Simulation summary

Within rev-vdW-DF2 on r2SCAN+rVV10 geometries, the reaction Si-C + H2O → Si-OH + H-C of one molecule with one Si-C bond in amorphous Si42C10O64 cell representing H-free SiOC with 9 at.% C (for a representative 1.87 Å bond between the Si under attack (bound to 2 O, 2 C) and the leaving-group C (bound to 4 Si, at 101°, 105° and 127° to the bond)) (remark: not checked against measurements; the glass is a bond-switching model) is found to have an insertion energy of the intact molecule from the gas phase to a site beside the bond in the empty glass of 0.17 eV.
The reaction Si-N + NH3 → Si-NH2 + H-N of one molecule with one Si-N bond in amorphous SiOCN with 11% H (modelled as Si40O40N18C10H14) (at one 1.8 Å bond picked for a low transition state, with the attacked Si bonded to 1 O, 2 N and 1 C, and the leaving N to 3 Si at angles of 111° and 131° to the bond) was studied in rev-vdW-DF2 on r2SCAN+rVV10 geometries (remark: not checked against measurements; the glass is a bond-switching model; other bonds change too), where its insertion energy of the intact molecule from the gas phase to a site beside the bond in the empty glass equals -0.28 eV.
Within r2SCAN+rVV10, the reaction Si-O + HCl → Si-Cl + H-O of one molecule with one Si-O bond in PSG with a 1:8 P:Si atomic ratio (modeled as Si32P4O74) (for one representative 1.61 Å Si–O bond, attacked Si coordinated by 4 O, leaving O by 2 Si, Si–O–Si angle 158°) (remark: not checked against measurements; the glass is a bond-switching model) is found to have an insertion energy of the intact molecule from the gas phase to a site beside the bond in the empty glass of -0.35 eV.
Within PBE0-D3(BJ) on r2SCAN+rVV10 geometries, the reaction Si-N + H2S → Si-SH + H-N of one molecule with one Si-N bond in a-SiN:H with 20 at.% H (Si44N62H26 model) (for one typical Si–N bond of length 1.77 Å, Si bound to 1 H and 3 N, departing N bound to 3 Si, Si–N–Si angles of 106° and 126° to this bond) (remark: not checked against measurements; the glass is a bond-switching model) is found to have an insertion energy of the intact molecule from the gas phase to a site beside the bond in the empty glass of 1.03 eV.
The reaction B-N + NH3 → B-NH2 + H-N of one molecule with one B-N bond in amorphous SiBCN containing 8 atomic percent hydrogen (modeled as Si28B24N54C8H10) (reaction at one typical bond 1.44 Å long, with 2 N and 1 C around the attacked boron and 2 B and 1 Si around the outgoing nitrogen, whose remaining bonds lie 98° and 129° from the reacting bond) was studied in PBE0-D3(BJ) on r2SCAN+rVV10 geometries (remark: not checked against measurements; the glass is a bond-switching model; this glass's gap and easiest reactions may be those of defects), where its insertion energy of the intact molecule from the gas phase to a site beside the bond in the empty glass equals -0.55 eV.
The reaction Ti-O + H2O → Ti-OH + H-O of one molecule with one Ti-O bond in TiO2 with an amorphous structure (attack on Ti bonded to 6 O, cleaving one typical 1.92 Å bond to O that links 3 Ti, at 97° and 155° to that bond) was studied in rev-vdW-DF2 on r2SCAN+rVV10 geometries (remark: not checked against measurements; a learned potential made the glass; other bonds change too; the search is unsure in glasses with a metal), where its insertion energy of the intact molecule from the gas phase to a site beside the bond in the empty glass equals 0.48 eV.
Within r2SCAN on r2SCAN+rVV10 geometries, the reaction Si-H + HF → Si-F + H2 of one molecule with one Si-H bond in hydrogenated amorphous silicon, with 10% H (modelled as H12Si108) (at one 1.49 Å bond picked for a low transition state, with the attacked Si bonded to H at 1.49, H at 1.49, Si at 2.30 and Si at 2.30 Å, and the leaving H to Si at 1.49 Å, the 2nd of 2 such) (remark: not checked against measurements; a learned potential made the glass; some cells of the glass have a lower form) is found to have an insertion energy of the intact molecule from the gas phase to a site beside the bond in the empty glass of -0.27 eV.
The reaction Si-CH3 + HCl → Si-Cl + CH4 of one molecule with one Si-CH3 bond in organosilicate glass (SiCOH) with one methyl group to three Si (modelled as Si30C10O55H30) (at one 1.84 Å bond picked for a low product, with the attacked Si bonded to 3 O and 1 C, and the leaving C to 3 H and 1 Si at angles of 111°, 111° and 111° to the bond) was studied in r2SCAN on r2SCAN+rVV10 geometries (remark: not checked against measurements; the glass is a bond-switching model), where its insertion energy of the intact molecule from the gas phase to a site beside the bond in the empty glass equals -0.23 eV.
The reaction Si-N + NH3 → Si-NH2 + H-N of one molecule with one Si-N bond in Hf2Si2O5N2 with an amorphous structure (for one typical Si–N bond of length 1.7 Å, Si bound to 2 O and 2 N, departing N bound to 3 Si, Si–N–Si angles of 122° and 123° to this bond) was studied in r2SCAN on r2SCAN+rVV10 geometries (remark: not checked against measurements; a learned potential made the glass; other bonds change too; the search is unsure in glasses with a metal), where its insertion energy of the intact molecule from the gas phase to a site beside the bond in the empty glass equals -1.32 eV.
The reaction Si-CH3 + HBr → Si-Br + CH4 of one molecule with one Si-CH3 bond in organosilicate glass (SiCOH) with two methyl groups to three Si (modelled as Si27C18O45H54) (at one 1.85 Å bond picked as typical, with the attacked Si bonded to 3 O and 1 C, and the leaving C to 3 H and 1 Si at angles of 108°, 112° and 113° to the bond) was studied in r2SCAN on r2SCAN+rVV10 geometries (remark: not checked against measurements; the glass is a bond-switching model), where its insertion energy of the intact molecule from the gas phase to a site beside the bond in the empty glass equals -0.08 eV.
The reaction Si-O + H2O → Si-OH + H-O of one molecule with one Si-O bond in La2Si2O7 with an amorphous structure (one site chosen for a low-lying TS, bond length 1.61 Å, attacked Si neighbors: 4 O, leaving O neighbors: 1 Si + 2 La, angles to the bond: 115°, 144°) was studied in r2SCAN on r2SCAN+rVV10 geometries (remark: not checked against measurements; a learned potential made the glass; other bonds change too; the search is unsure in glasses with a metal), where its insertion energy of the intact molecule from the gas phase to a site beside the bond in the empty glass equals -0.20 eV.
The reaction Si-O + H2O → Si-OH + H-O of one molecule with one Si-O bond in Si2N2O with an amorphous structure (for one 1.63 Å Si–O bond selected for low transition-state energy, attacked Si coordinated by 3 O and 1 N, leaving O by 2 Si, Si–O–Si angle 120°) was studied in r2SCAN+rVV10 (remark: not checked against measurements; a learned potential made the glass), where its insertion energy of the intact molecule from the gas phase to a site beside the bond in the empty glass equals -0.69 eV.
Within r2SCAN+rVV10, the reaction B-O + NH3 → B-NH2 + H-O of one molecule with one B-O bond in borosilicate glass with four B to 15 Si (modelled as Si30B8O72) (at one 1.36 Å bond picked as typical, with the attacked B bonded to 3 O, and the leaving O to 1 B and 1 Si at an angle of 125° to the bond) (remark: not checked against measurements; the glass is a bond-switching model) is found to have an insertion energy of the intact molecule from the gas phase to a site beside the bond in the empty glass of -0.90 eV.
The reaction Si-C + NH3 → Si-NH2 + H-C of one molecule with one Si-C bond in hydrogenated amorphous silicon carbonitride (SiCN:H) with 39% H (modelled as Si36N22C28H54) (at one 1.9 Å bond picked as typical, with the attacked Si bonded to 1 N and 3 C, and the leaving C to 1 H and 3 Si at angles of 104°, 110° and 121° to the bond) was studied in r2SCAN on r2SCAN+rVV10 geometries (remark: not checked against measurements; the glass is a bond-switching model), where its insertion energy of the intact molecule from the gas phase to a site beside the bond in the empty glass equals 0.39 eV.
The reaction Si-O + HBr → Si-Br + H-O of one molecule with one Si-O bond in Si32C16O48H32 supercell representing OSG (SiCOH) with one CH2 bridge per three oxygen bridges (for one 1.63 Å Si–O bond selected for low transition-state energy, attacked Si coordinated by 3 O and 1 C, leaving O by 2 Si, Si–O–Si angle 130°) was studied in rev-vdW-DF2 on r2SCAN+rVV10 geometries (remark: not checked against measurements; the glass is a bond-switching model), where its insertion energy of the intact molecule from the gas phase to a site beside the bond in the empty glass equals -0.25 eV.
Within r2SCAN+rVV10, the reaction Si-O + NH3 → Si-NH2 + H-O of one molecule with one Si-O bond in borophosphosilicate glass (Si28B6P4O75, B:P:Si = 3:2:14) (for one representative 1.61 Å Si–O bond, attacked Si coordinated by 4 O, leaving O by 2 Si, Si–O–Si angle 139°) (remark: not checked against measurements; the glass is a bond-switching model) is found to have an insertion energy of the intact molecule from the gas phase to a site beside the bond in the empty glass of -0.51 eV.
Within PBE0-D3(BJ) on r2SCAN+rVV10 geometries, the reaction Si-Si + NH3 → Si-NH2 + H-Si of one molecule with one Si-Si bond in a-SiC:H with 42 at.% H (modeled as Si40C44H60) (single representative site, bond length 2.31 Å, nearest neighbors 1 H, 2 C and 1 Si for the attacked Si and 2 C and 2 Si for the leaving Si, whose other bonds lie at 103°, 113° and 114° to the breaking bond) (remark: not checked against measurements; the glass is a bond-switching model) is found to have an insertion energy of the intact molecule from the gas phase to a site beside the bond in the empty glass of -0.10 eV.
The reaction Si-O + H2O → Si-OH + H-O of one molecule with one Si-O bond in Si4O5N2 with an amorphous structure (for one 1.64 Å Si–O bond selected for low transition-state energy, attacked Si coordinated by 3 O and 1 N, leaving O by 2 Si, Si–O–Si angle 94°) was studied in rev-vdW-DF2 on r2SCAN+rVV10 geometries (remark: not checked against measurements; a learned potential made the glass), where its insertion energy of the intact molecule from the gas phase to a site beside the bond in the empty glass equals -0.51 eV.
Within PBE0-D3(BJ) on r2SCAN+rVV10 geometries, the reaction Si-CH3 + NH3 → Si-NH2 + CH4 of one molecule with one Si-CH3 bond in organosilicate glass (SiCOH) with one methyl group to each Si (modelled as Si22C22O33H66) (at one 1.84 Å bond picked for a low transition state, with the attacked Si bonded to 3 O and 1 C, and the leaving C to 3 H and 1 Si at angles of 110°, 111° and 113° to the bond) (remark: not checked against measurements; the glass is a bond-switching model) is found to have an insertion energy of the intact molecule from the gas phase to a site beside the bond in the empty glass of -0.11 eV.
The reaction Si-N + NH3 → Si-NH2 + H-N of one molecule with one Si-N bond in Si3N4 with an amorphous structure (attack on Si bonded to 4 N, cleaving one typical 1.84 Å bond to N that links 3 Si, at 102° and 118° to that bond) was studied in r2SCAN+rVV10 (remark: not checked against measurements; a learned potential made the glass; other bonds change too; the molecule is no longer intact at the start), where its insertion energy of the intact molecule from the gas phase to a site beside the bond in the empty glass equals 1.81 eV.
Within r2SCAN+rVV10, the reaction Si-O + H2O → Si-OH + H-O of one molecule with one Si-O bond in fluorosilicate glass (SiOF) with 7% F (modelled as Si36F8O68) (at one 1.63 Å bond picked for a low transition state and for a low product, with the attacked Si bonded to 4 O, and the leaving O to 2 Si at an angle of 123° to the bond) (remark: not checked against measurements; the glass is a bond-switching model) is found to have an insertion energy of the intact molecule from the gas phase to a site beside the bond in the empty glass of -0.42 eV.
The reaction Ta-O + HF → Ta-F + H-O of one molecule with one Ta-O bond in Ta2O5 with an amorphous structure (for one 2.01 Å Ta–O bond chosen for its low-energy transition state, attacked Ta coordinated by 5 O, leaving O by 3 Ta, Ta–O–Ta angles 100° and 141° to that bond) was studied in rev-vdW-DF2 on r2SCAN+rVV10 geometries (remark: not checked against measurements; a learned potential made the glass; the search is unsure in glasses with a metal), where its insertion energy of the intact molecule from the gas phase to a site beside the bond in the empty glass equals -0.53 eV.
Within r2SCAN+rVV10, the reaction B-N + NH3 → B-NH2 + H-N of one molecule with one B-N bond in non-crystalline sp² BN (attack on B bonded to 3 N, cleaving one typical 1.46 Å bond to N that links 3 B, at 106° and 128° to that bond) (remark: not checked against measurements; the glass is a bond-switching model; other bonds change too; the molecule is no longer intact at the start) is found to have an insertion energy of the intact molecule from the gas phase to a site beside the bond in the empty glass of 0.20 eV.
The reaction Si-O + HF → Si-F + H-O of one molecule with one Si-O bond in densified non-crystalline SiO2 (one bond selected for low ETS, r = 1.65 Å, CN(attacked Si) = 4 O, CN(leaving O) = 2 Si, θ(Si–O–Si) = 123°) was studied in rev-vdW-DF2 on r2SCAN+rVV10 geometries (remark: not checked against measurements; the glass is a bond-switching model), where its insertion energy of the intact molecule from the gas phase to a site beside the bond in the empty glass equals -0.19 eV.
Within r2SCAN on r2SCAN+rVV10 geometries, the reaction Si-C + NH3 → Si-NH2 + H-C of one molecule with one Si-C bond in amorphous SiCN:H with a hydrogen content of 21 at.% (simulation cell Si46N32C26H28) (a single typical 1.9 Å bond between the attacked Si (bound to 2 N, 2 C) and the leaving C (bound to 2 H, 2 Si, angles to the bond 107°, 110°, 112°)) (remark: not checked against measurements; the glass is a bond-switching model; other bonds change too; this glass's gap and easiest reactions may be those of defects) is found to have an insertion energy of the intact molecule from the gas phase to a site beside the bond in the empty glass of 2.03 eV.
The reaction Sr-O + H2O → Sr-OH + H-O of one molecule with one Sr-O bond in SrTiO3 with an amorphous structure (for one 2.63 Å bond chosen for a low-energy transition state, attacked Sr bonded to 7 O, leaving O bonded to 1 Ti and 3 Sr at 90°, 118° and 145° to that bond) was studied in PBE0-D3(BJ) on r2SCAN+rVV10 geometries (remark: not checked against measurements; a learned potential made the glass; other bonds change too; the search is unsure in glasses with a metal), where its insertion energy of the intact molecule from the gas phase to a site beside the bond in the empty glass equals -1.05 eV.
The reaction In-O + H2O → In-OH + H-O of one molecule with one In-O bond in In2O3 with an amorphous structure (one bond selected for low TS and product energies, r = 2.07 Å, CN(attacked In) = 5 O, CN(leaving O) = 3 In, angles to the bond at the leaving atom 90° and 143°) was studied in rev-vdW-DF2 on r2SCAN+rVV10 geometries (remark: not checked against measurements; a learned potential made the glass; other bonds change too; the search is unsure in glasses with a metal), where its insertion energy of the intact molecule from the gas phase to a site beside the bond in the empty glass equals 0.44 eV.
The reaction Si-O + H2O → Si-OH + H-O of one molecule with one Si-O bond in HfSiO4 with an amorphous structure (attack at Si with 4 O nearest neighbors, breaking a typical 1.61 Å bond to O, which has 1 Si and 2 Hf neighbors and bond angles of 96° and 159° with that bond) was studied in PBE0-D3(BJ) on r2SCAN+rVV10 geometries (remark: not checked against measurements; a learned potential made the glass; other bonds change too; the search is unsure in glasses with a metal), where its insertion energy of the intact molecule from the gas phase to a site beside the bond in the empty glass equals 0.21 eV.
The reaction Si-O + NH3 → Si-NH2 + H-O of one molecule with one Si-O bond in a-SiO2 with OH:Si = 1:6 (Si36O75H6 cell) (for one representative 1.61 Å Si–O bond, attacked Si coordinated by 4 O, leaving O by 2 Si, Si–O–Si angle 134°) was studied in r2SCAN+rVV10 (remark: not checked against measurements; the glass is a bond-switching model), where its insertion energy of the intact molecule from the gas phase to a site beside the bond in the empty glass equals -0.42 eV.